Simulation summary

When Na3PS4 (I-43m) is calculated with PET-OMat-S+D3(BJ) (machine-learned potential), the enthalpy of formation is -1.02 eV per atom.
We ran PBEsol on iron diantimonide (FeSb2) (Pnnm) and found that its enthalpy of formation is -0.10 eV per atom. In experiments on FeSb2 (Pnnm), the formation enthalpy is -15.1 kJ/mol (298 K).
We ran LAK on Ta3Nb3CN2 (P3) (remark: doubtful: it includes the strain energy of another functional's geometry) and found that its enthalpy of formation is -0.89 eV per atom.
We ran PBE+D3 on Hg2P3Cl (C2/c) (remark: doubtful: it includes the strain energy of another functional's geometry) and found that its enthalpy of formation is -0.25 eV per atom.
When YScInN3 (P3m1) is calculated with PBE (remark: doubtful: it includes the strain energy of another functional's geometry), the enthalpy of formation is -1.26 eV per atom.
When HfZrNb2O8 (P422) is calculated with LDA (remark: doubtful: it includes the strain energy of another functional's geometry), the enthalpy of formation is -3.29 eV per atom.
When TiBrCl (P4/nmm) is calculated with SevenNet-l3i5 (machine-learned potential), the enthalpy of formation is -0.90 eV per atom.
We ran PBE on Zn2InGaAl2O8 (C2/m) (remark: doubtful: it includes the strain energy of another functional's geometry) and found that its enthalpy of formation is -2.05 eV per atom.
When WVS4 (C2/m) is calculated with r²SCAN+D3(BJ)-ATM, the enthalpy of formation is -1.03 eV per atom.
We ran MACE-MPA-0+D3(BJ) (machine-learned potential) on an ultrathin sheet of portlandite CaH2O2 (1 layer) and found that its enthalpy of formation is -2.05 eV per atom.
When lithium gallium sulfide (LiGaS2) (I-42d) is calculated with SevenNet-0 (machine-learned potential), the enthalpy of formation is -1.03 eV per atom.
We ran PET-OMAD-S (machine-learned potential) on Li2ZrRh4Bi (R-3m) and found that its enthalpy of formation is -0.48 eV per atom.
When H5AsP2O10 (P-1) is calculated with MACE-MPA-0+D3(BJ) (machine-learned potential), the enthalpy of formation is -1.69 eV per atom.
When Mg3Cd5Zn2S6Se4 (P1) is calculated with PET-OMat-S (machine-learned potential), the enthalpy of formation is -0.86 eV per atom.
When Ba3Si6N2O12 (P-3) is calculated with r²SCAN+rVV10 (remark: doubtful: it includes the strain energy of another functional's geometry), the enthalpy of formation is -3.02 eV per atom.
When In2Ga3As5 (C2) is calculated with AM05 (remark: doubtful: it includes the strain energy of another functional's geometry), the enthalpy of formation is -0.29 eV per atom.
When CuInW2O8 (C2/c) is calculated with LDA (remark: doubtful: it includes the strain energy of another functional's geometry), the enthalpy of formation is -2.14 eV per atom.
When InB5N6 (Cm) is calculated with PBE (remark: doubtful: it includes the strain energy of another functional's geometry), the enthalpy of formation is -0.66 eV per atom.
When TiCu2 (Cmcm) is calculated with r²SCAN+rVV10 (remark: doubtful: it includes the strain energy of another functional's geometry), the enthalpy of formation is -0.10 eV per atom.
When MgZn2HgSe4 (Pmm2) is calculated with MACE-MPA-0 (machine-learned potential), the enthalpy of formation is -0.71 eV per atom.
We ran r²SCAN on PZT 50/50 (Pb2ZrTiO6) (Pmm2) (remark: doubtful: it includes the strain energy of another functional's geometry) and found that its enthalpy of formation is -2.68 eV per atom.
We ran PBE+D3(BJ) on V2PAsS6 (Cm) and found that its enthalpy of formation is -0.57 eV per atom.
When BaGa5 (P6/mmm) is calculated with r²SCAN+D3(BJ) (remark: doubtful: it includes the strain energy of another functional's geometry), the enthalpy of formation is -0.30 eV per atom.
We ran PBEsol on MnPdGe (P-62m) and found that its enthalpy of formation is -0.30 eV per atom.